Calculated properties

Compound & Space group & System & Theory & Remark & Result & experiment \\
\hline
GaS & P$\bar{3}$c1 & - & rev-vdW-DF2 & - & E$_f$ -0.67 eV per atom & GaS (P63/mmc): formation enthalpy = -50 kcal/mol, or -1.08 eV/atom (298 K) \\
orthorhombic antiperovskite Ba$_3$SiO & - & H at an interstitial site & a hydrogen-like model (on r2SCAN's band mass) & a hydrogen-like estimate & depth of the donor charge transition level from the CBM 0.01 eV; deepest defect energy level (above the VBM or below the CBM, whichever is closer) 0.01 eV & - \\
GaTi$_6$C$_5$Sb & P3m1 & - & r²SCAN & - & density 5.59 g/cm^3; energy relative to competing phases 40 meV atom⁻¹; E$_{coh}$ per atom 6.35 eV per atom; DOS(E$_F$) 0.22 per eV per atom & - \\
Al$_3$YC$_3$ & P6$_3$/mmc & - & HSE06 & - & theoretical minimum direct energy gap 1.71 eV; theoretical E$_{gap}$ with SO coupling 0.60 eV & - \\
WTaLiO$_6$ & R3 & - & DD-r2SCANH with spin-orbit coupling & - & theoretical band-gap energy 4.86 eV & - \\
ZnPd$_2$Si & P2$_1$ & (10$\bar{2}$) facet, slab: large & RPBE & - & DFT (RPBE) adsorption energy for H* 0.01 eV; CO adsorption energy using the revised PBE functional of Hammer, Hansen and Nørskov -0.79 eV; difference in adsorption energy (H minus CO) calculated with the RPBE functional 0.80 eV & - \\
RuNiLa & Imma & (101) facet & r²SCAN & - & γ$_{surf}$ 1.29 J m⁻² & - \\
In$_3$Rh$_6$AsS$_4$ & P2 & - & HSE06 & - & theoretical band-gap energy 0.00 eV & - \\
MoLi$_2$O$_4$ & Fd$\bar{3}$m & - & HSE06 & - & theoretical minimum direct energy gap 5.49 eV & - \\
Ba3MgSi2O8 & Fd-3 & - & r²SCAN & - & total magnetic moment per atom 0.00 Bohr magnetons per atom & - \\
CuZr8N8S5 & P2/m & - & r²SCAN & - & density 5.41 g/cm^3; energy relative to competing phases 37 meV atom⁻¹; E$_{coh}$ per atom 6.45 eV per atom; DOS(E$_F$) 0.18 per eV per atom & - \\
AgAu6Sc7O14 & R-3 & - & HSE06 & - & theoretical band-gap energy 3.10 eV & - \\
Ca3Pd4Sn13 & Pm-3n & - & r²SCAN & - & E$_f$ -0.43 eV per atom & - \\
BaIr2P2 & P3221 & - & r²SCAN & - & E$_f$ -0.98 eV per atom & - \\
Ca$_2$BN$_2$H & Pnma & gap: HSE06, wavelength: 589, thickness: 500 & r²SCAN & - & theoretical Kane energy at the minimum direct band gap 0.01 eV & - \\
ordered Sr$_{0.5}$Ca$_{0.5}$Be$_2$Al$_2$N$_4$ & P4/m & - & r²SCAN & - & E$_f$ -1.34 eV per atom & - \\
InSbO2F4 & C2/m & - & r2SCAN+rVV10 & - & E$_f$ -2.17 eV per atom & - \\
ordered W$_{0.5}$Mo$_{0.5}$Te$_2$ & Pmc2$_1$ & - & vdW-DF-cx & - & total magnetic moment per atom 0.00 Bohr magnetons per atom & - \\
WBiSbO$_6$ & C2 & - & HSE06 & - & theoretical band-gap energy 3.08 eV & - \\
Sc2Co3Ge & P63/mmc & (11-22) surface & r²SCAN & - & γ$_{surf}$ 1.96 J m⁻² & - \\
L12 SnNi$_3$ & - & - & r²SCAN & - & average surface energy γ$_{avg}$ of the Wulff particle 1.67 J m⁻²; ECS flatness 1; elongation of the crystal's equilibrium form 1; sphericity (Wulff construction) 0.92; formation energy E$_f$ of 5 nm NPs 0.042 eV per atom & - \\
YPr$_2$Na$_3$O$_6$ & C2/c & - & r2SCAN+rVV10 & - & DOS effective mass of electrons m$_{de}$ 1.59 m0; hole DOS mass 9.46 m0; minimum CB to CB+1 separation ΔE$_{min}$ around the CBM 0.00 eV; m*$_e$ along the lightest axis 0.75 m0; maximum directional electron effective mass 1.52 m0; magnitude of the exchange splitting of the conduction band edge 0.00 eV & - \\
Hg$_8$Cu$_{16}$BiSi$_7$Te$_{31}$I & Cm & - & HSEsol & - & atomic volume 27.7 Å³/atom & - \\
Sc$_5$As$_2$S & Pnma & (001) facet & r²SCAN & - & γ$_{surf}$ 1.19 J m⁻² & - \\